Calculated properties

WSi2 [I4/mmm], free-standing 1.14 nm thick (110) film, 5 atomic layers, with 5.6 Cl atoms/nm² adsorbed in an ordered layer on the top face, 300 K, current along [1-10]
functional: PBEsol + non-self-consistent spin-orbit coupling on rescaled r2SCAN geometries
remark: not checked against measurements
Sharvin conductance per width G_Sh/W at a Fermi-level offset of -0.2 eV: 5.47 G₀/nm
Sharvin conductance per width G_Sh/W at a Fermi-level offset of -0.1 eV: 5.73 G₀/nm
Sharvin conductance per width G_Sh/W at a Fermi-level offset of +0.1 eV: 5.44 G₀/nm
Sharvin conductance per width G_Sh/W at a Fermi-level offset of +0.2 eV: 5.76 G₀/nm

SiH3Cl* dissociating into SiH3* and Cl* on Ru/Si-terminated RuSi (CsCl type) (110) precovered with 3.1 PF3 per square nanometre, periodic surface cell of 0.97 square nanometres
functional: harmonic transition-state theory on RPBE//rev-vdW-DF2
remark: the barrier may be too high, as the path starts above the reactants' lowest state
log₁₀(k_−1/s⁻¹), reverse step, per site with θ = 1 for each reacting adsorbate, T = 300 °C: 7.8
log10 of the reactive sticking coefficient at 300 °C, neglecting site blocking by the layer: -9.8

4H-SiC, vacancy-Mg pair (V_Si–Mg_Si), on two quasi-cubic Si lattice sites, total spin moment 0 μB in the 0 charge state and 1 μB in the -1 charge state, a metastable rather than ground state in the -1 charge state
functional: r2SCAN meta-GGA
remark: the same atoms are lower as another defect; the spin is unsure; may be a broken-symmetry spin state; such barriers missed their lab check, and real ones can be far lower
activation barrier for capture of a hole at charge -1, Marcus model: 0.66 eV

cubic Y2O3, Ni atom occupying an Y lattice site (Ni_Y), charge -2, spin 1/2, on the Y site with 6 O at a mean 2.28 Å, about C1 symmetry, nucleus: Y with 6 O at 2.22 to 2.33 Å, 3.24 Å from the atom with the most spin
functional: PBEsol on HSE06 geometries
remark: hardly checked against measurements for such a metal; the isotropic part lacks core polarization
⁸⁹Y isotropic hyperfine coupling constant: 2.87 MHz
⁸⁹Y dipolar hyperfine coupling constant T (A∥ = A_iso + 2T): 0.09 MHz